Mn2Fe3Ge (P63/mmc), (11-23) surface by r²SCAN → surface energy per unit area 1.84 J/m2
BaB6(110) slab (#221) by r²SCAN → surface energy per unit area 2.27 J/m2